Computed values

GFN1-xTB (tight binding) predicts that InAl7As7P (#8) (biaxially strained by +3% in the (100) plane) has a volume of 22.9 Å³ per atom.

DFT-PBEsol predicts that TlAlPAs (#8) has a volume of 24.7 Å³ per atom.

r²SCAN+D3(BJ) gives ZrSn2PtSe8 (P2/m) (at 2 GPa) a volume of 24.0 Å³ per atom.

DFT-PBEsol predicts that Ir2Si3 (#116) has a volume of 14.3 Å³ per atom.

DFT-PBEsol gives Al5Sb3Te3 (Pmm2) (+1.5% biaxial strain in the (001) plane) a volume of 30.8 Å³ per atom.

DFT-r2SCAN predicts that InTlF6 (#148) (remark: doubtful: it relaxed to a cell whose proportions differ from the given one's by over 8%) has a volume of 15.0 Å³ per atom.

DFT-PBEsol gives Sc5Ag4Al (P4/mmm) (-0.75% biaxial strain in the (100) plane) a volume of 19.2 Å³ per atom.

DFT-PBEsol predicts that BeHg2ZnTe4 (R3m) has a volume of 29.7 Å³ per atom.

MACE-MPA-0 (machine-learned potential) predicts that Na4TiVF10 (#12) has a volume of 14.7 Å³ per atom.

DFT-r2SCAN gives Ca4Pt4Si3Ge (#146) a volume of 21.6 Å³ per atom.

HSE06+D3 gives ScSiSe3 (#148) (biaxially strained by +3% in the (0001) plane) a volume of 26.0 Å³ per atom.

DFT-PBEsol gives K2Ag2TiS4 (#1) a volume of 24.1 Å³ per atom.

DFT-r2SCAN gives Mn2W7 (#164) a volume of 15.3 Å³ per atom.

DFT-PBEsol predicts that MoFeIr2 (P4/mmm) has a volume of 13.3 Å³ per atom.

DFT (LDA) gives TiAl4 (#87) a volume of 15.5 Å³ per atom.

r²SCAN+rVV10 gives ZrNbSe3Te (Pm) a volume of 24.8 Å³ per atom.